* CoPd5 (space group Cmmm): r2SCAN meta-GGA density of states within about 0.2 eV of the Fermi energy 0.950 states/eV per atom, spin polarization near EF -48.23 %, maximum site-projected spin moment 2.316 μ_B
* In6AuNiCoPd (space group No. 6), -1.5% isotropic strain within the (001) plane: r2SCAN meta-GGA density of states within about 0.2 eV of the Fermi energy 0.342 states/eV per atom, direction-averaged in-plane stress σip (positive for tension) -2.676 GPa
* VTi2SSe5 (space group No. 156), lattice fixed to that of Hf2VSSe5: MS2 density of states within about 0.2 eV of the Fermi energy 0.289 states/eV per atom, spin polarization near EF 57.57 %, maximum site-projected spin moment 1.461 μ_B
* NbZrSe4 (space group No. 10), uniaxial strain ε = -3% along [001]: GFN1-xTB (tight binding) (remark: doubtful: it relaxed to a cell whose proportions differ from the given one's by over 8%) density of states within about 0.2 eV of the Fermi energy 1.209 states/eV per atom, E_strain 3.607 meV per atom, uniaxial stress (+ tensile, − compressive) -1.933 GPa
* Zn3Au2Sc2 (space group No. 12), -2.4% isotropic strain within the (100) plane: r2SCAN meta-GGA density of states within about 0.2 eV of the Fermi energy 0.502 states/eV per atom, E_strain 9.544 meV per atom, direction-averaged in-plane stress σip (positive for tension) -3.865 GPa
* RuBa2LiO6 (space group No. 225): r2SCAN meta-GGA density of states within about 0.2 eV of the Fermi energy 0.585 states/eV per atom, modulus of rigidity (Hill average) 49.47 GPa, Young's modulus (Voigt–Reuss–Hill average) 126.6 GPa, Poisson's ratio from the Hill-averaged bulk and shear moduli 0.279, longitudinal wave velocity of the polycrystalline aggregate 5.153 km s⁻¹, transverse acoustic velocity vT in polycrystalline form 2.851 km s⁻¹
* MoSi4C5 (space group No. 160), +1% isotropic strain within the (0001) plane: DFT-LDA density of states within about 0.2 eV of the Fermi energy 0.133 states/eV per atom
* GaAu3Ca2 (space group No. 166), lattice fixed to that of Ca2Pd3Ga: r2SCAN meta-GGA density of states within about 0.2 eV of the Fermi energy 0.402 states/eV per atom, modulus of rigidity (Hill average) 43.06 GPa, Young's modulus (Voigt–Reuss–Hill average) 116.5 GPa, elastic modulus C11 184.5 GPa, elastic modulus C12 94.20 GPa, elastic modulus C13 106.8 GPa
* MgIn2P2 (space group P63/mmc): AM05 density of states within about 0.2 eV of the Fermi energy 0.066 states/eV per atom
* Co4Fe3Ni (space group P-4m2): r2SCAN meta-GGA density of states within about 0.2 eV of the Fermi energy 0.645 states/eV per atom, spin polarization near EF -55.61 %, maximum site-projected spin moment 2.846 μ_B
* Al5Co4Ru (space group No. 123): r2SCAN+rVV10 density of states within about 0.2 eV of the Fermi energy 0.301 states/eV per atom
* Rh2PbS6 (space group No. 162): DFT-LDA density of states within about 0.2 eV of the Fermi energy 0.556 states/eV per atom
* Ta4HfN4 (space group No. 87), lattice fixed to that of HfZr4N4: OFR2 density of states within about 0.2 eV of the Fermi energy 0.527 states/eV per atom
* cubic Al3Ti, uniaxial strain ε = -2% along [110]: r2SCAN meta-GGA density of states within about 0.2 eV of the Fermi energy 0.545 states/eV per atom, mean carrier speed at the Fermi energy 5.385 10⁵ m/s, E_strain 4.301 meV per atom, uniaxial stress (+ tensile, − compressive) -4.544 GPa
* GaSn3N (space group No. 63): HSE12s density of states within about 0.2 eV of the Fermi energy 0.349 states/eV per atom
* SnGaY (space group No. 191): GGA-PBEsol density of states within about 0.2 eV of the Fermi energy 0.461 states/eV per atom
* AgRh8 (space group No. 139): r2SCAN meta-GGA density of states within about 0.2 eV of the Fermi energy 1.363 states/eV per atom
* CuAuPd6 (space group No. 123), uniaxial strain ε = +1.2% along [001]: r2SCAN meta-GGA (remark: doubtful) density of states within about 0.2 eV of the Fermi energy 0.979 states/eV per atom
* Sr2RuPd3Ga4 (space group P-4m2): mBEEF density of states within about 0.2 eV of the Fermi energy 0.411 states/eV per atom
* Pd3Ag2Sb (space group Cmmm): DFT-LDA density of states within about 0.2 eV of the Fermi energy 0.445 states/eV per atom
* NbC (space group No. 216): HSE06 hybrid DFT density of states within about 0.2 eV of the Fermi energy 0.335 states/eV per atom, mean carrier speed at the Fermi energy 7.359 10⁵ m/s, modulus of rigidity (Hill average) 82.75 GPa, Young's modulus (Voigt–Reuss–Hill average) 221.2 GPa, total energy with respect to the NaCl-type structure 616.1 meV per atom, Poisson's ratio from the Hill-averaged bulk and shear moduli 0.337 [experiment: NbC (B1, Fm-3m): shear modulus 188 GPa (300 K); NbC (Fm-3m): Young's modulus 580 GPa; NbC (fcc, Fm-3m): Poisson's ratio 0.21]
* SnNiAu2 (space group No. 123): GGA-PBEsol density of states within about 0.2 eV of the Fermi energy 0.646 states/eV per atom, mean carrier speed at the Fermi energy 5.107 10⁵ m/s, modulus of rigidity (Hill average) 24.21 GPa, Young's modulus (Voigt–Reuss–Hill average) 68.90 GPa, elastic modulus C11 178.5 GPa, elastic modulus C12 141.5 GPa
* Pd2Nb (space group No. 71), pressurized to 6 GPa: HSE12s density of states within about 0.2 eV of the Fermi energy 0.474 states/eV per atom, mean carrier speed at the Fermi energy 6.858 10⁵ m/s
* AgCa2 (space group No. 140): HSE06 hybrid DFT density of states within about 0.2 eV of the Fermi energy 0.567 states/eV per atom
* Ag2Ni5Zr (space group No. 139): GGA-PBEsol density of states within about 0.2 eV of the Fermi energy 0.594 states/eV per atom
* Ti2MoSe3Te3 (space group No. 156): vdW-DF-cx density of states within about 0.2 eV of the Fermi energy 0.407 states/eV per atom
* Al2OsB2 (space group No. 127), lattice fixed to that of FeAl2B2: PBEsol+SOC density of states within about 0.2 eV of the Fermi energy 0.242 states/eV per atom
* Ni3AgSb2Bi (space group No. 8), uniaxial strain ε = +1.5% along [001]: WC density of states within about 0.2 eV of the Fermi energy 0.451 states/eV per atom
* Co8Ag (space group No. 139): AM05 density of states within about 0.2 eV of the Fermi energy 0.948 states/eV per atom, spin polarization near EF -68.13 %, maximum site-projected spin moment 1.732 μ_B
* Pt5Mo3 (space group No. 25), +3.6% strain along [100], no Poisson relaxation: HSE06 hybrid DFT density of states within about 0.2 eV of the Fermi energy 0.578 states/eV per atom
* Co (space group I4/mmm): GGA-PBEsol density of states within about 0.2 eV of the Fermi energy 1.336 states/eV per atom, mean carrier speed at the Fermi energy 3.418 10⁵ m/s, spin polarization near EF -77.90 %, maximum site-projected spin moment 1.781 μ_B [experiment: Co (phase not stated): ordered moment 1.71 μB (for Co, spin moment, 3d plus 4s, neutron diffraction)]
* ZrVCN (space group No. 160), +1% strain along [0001], no Poisson relaxation: DFT-LDA density of states within about 0.2 eV of the Fermi energy 0.457 states/eV per atom, mean carrier speed at the Fermi energy 3.893 10⁵ m/s